DFT results

formula & space group & system & measured & method & remark & result \\
\hline
orthorhombic Ga$_2$Al$_2$PSb$_3$ & #25 & - & - & r²SCAN & - & volume 26.8 Å³/atom \\
tetragonal CoPt$_2$Ni(100) surface & #139 & 7.5 Å thick & - & PBEsol+DMFT & - & largest lasting moment of a d shell in the paramagnet 1.880 μB; largest instantaneous moment of a d shell 2.015 μB \\
Ba3In2O6 & I4/mmm & Sr substituting for Ba (22-fold site), 1 in 9 & - & r²SCAN & - & lattice constant a 4.195 Å; lattice constant c 21.56 Å; mean distance from the doped site to its nearest neighbour 2.465 Å; change in volume per atom -0.811 % \\
tetragonal TaCo$_2$Al$_5$(100) surface & #139 & 9.7 Å thick & - & r2SCAN+rVV10 & - & density of states within about 0.2 eV of the Fermi level 0.372 states/eV per atom; spin polarisation near the Fermi level -8.63 %; largest spin moment on one atom 1.358 μB \\
triclinic RbBi$_2$Br$_7$(110) surface & #2 & 12.7 Å thick & - & HISS & - & theoretical smallest direct gap 3.488 eV \\
monoclinic MnPt$_5$ & #12 & - & - & r²SCAN & - & density of states within about 0.4 eV of the Fermi level 0.969 states/eV per atom; largest spin moment on one atom 4.171 μB \\
cubic MnNi$_2$Zn(110) surface & #225 & 8.0 Å thick & - & HSE06 & - & theoretical band gap 0.00 eV \\
monoclinic Ag$_3$PTe$_2$S$_2$ & #7 & - & - & HSE06 & - & formation energy -0.16 eV/atom \\
monoclinic MnIrCl$_6$ & #5 & freestanding sheet, number of layers: 2 & - & LDA & - & magnetic moment 0.50 μB/atom \\
tetragonal BaZn$_2$Bi$_2$ & #139 & - & - & BLYP & - & formation energy -0.42 eV/atom \\
CaAuAs & P-6m2 & (11-20) surface, 6.5 Å film & - & PBEsol & - & surface energy 0.88 J/m2 \\
tetragonal NbPt$_6$Ga & #123 & V$_{Ga}^{0}$, 32 atoms per supercell & - & MS-B86bl & - & density of states within about 0.4 eV of the Fermi level 0.474 states/eV per atom \\
Hf4CuSi & P4/mcc & neutral O interstitial, 24-atom cell & - & optB88-vdW & - & density of states within about 0.4 eV of the Fermi level 0.851 states/eV per atom \\
triclinic Ga$_5$SnP$_2$As$_2$Sb$_2$ & #1 & short dopant–dopant distance & - & PBEsol & - & theoretical gap between filled and empty levels 0.000 eV \\
tetragonal Ta$_4$AlSi(100) surface & #97 & 12.4 Å thick & - & r2SCAN+SOC & - & surface energy 3.14 J/m2 \\
monoclinic V$_2$CdCl$_6$ & #12 & freestanding sheet, 1-layer & - & r²SCAN & not the ground state & ionization potential 5.37 eV \\
orthorhombic Hf$_2$NbAl(010) surface & #63 & 14.8 Å thick & - & HSEsol & - & theoretical band gap 0.00 eV \\
URu2Si2 & I4/mmm & (100) surface, 6.2 Å film & - & LDA & not the ground state & work function 4.51 eV \\
theta-Al$_2$O$_3$ & - & Sc$_{Al}$ (6-fold site), site fraction 1/24 & undoped Al2O3 (θ, C2/m): band gap 7.4 eV & r2SCAN+rVV10 & - & theoretical widest gap near the Fermi level 5.489 eV; theoretical gap between filled and empty levels 5.489 eV \\
HfZr2CN2 & I4/mmm & (100) surface, 9.7 Å film & - & r²SCAN & - & density of states within about 0.2 eV of the Fermi level 0.390 states/eV per atom \\
trigonal SrMg$_2$P$_2$O$_8$(10$\bar{1}$1) surface & #147 & 3.9 Å thick & - & rMS-RPBEl & - & electron affinity 1.80 eV \\
Mg2ZrFeRh4 & P4/mmm & Li substituting for Mg (site 1 of 2), 1 in 8 & - & r²SCAN & - & density of states within about 0.4 eV of the Fermi level 0.325 states/eV per atom; spin polarisation near the Fermi level -1.17 %; net spin moment of the cell 17.05 μB; largest spin moment on one atom 3.482 μB \\
tetragonal La$_2$Pd$_4$As$_3$P & #115 & V$_{Pd}^{0}$ (site 2 of 3), supercell size: 40 atoms, reference: pure elements & - & OFR2 & doubtful: it includes the strain energy of another functional's geometry & formation energy 1.14 eV \\
PdAuSb$_2$ & - & (10$\bar{1}$0)-cut slab, ca. 15 Å thick, outermost antimony exchanged for arsenic & - & PBEsol & - & density of states within about 0.2 eV of the Fermi level 0.462 states/eV per atom \\